{"formula": "CdTe (F-43m) with Sb on 6.25% of the Te sites (9.0×10²⁰ cm⁻³)", "case": "periodic array of neutral dopants, at the undoped r2SCAN+rVV10 lattice, no spin-orbit coupling", "xc": "TASK on r²SCAN geometries", "remark": "not checked against measurements", "mean energy of the Sb p level in the valence band above the valence band edge [eV]": -0.43, "bottom of the Sb p level in the valence band (above the valence band edge) [eV]": -0.60, "top of the Sb p-like level in the VB relative to the VBM [eV]": -0.18, "percentage filling of the Sb-p level within the valence band [%]": 98, "share on Sb of the Sb p level in the valence band [%]": 32}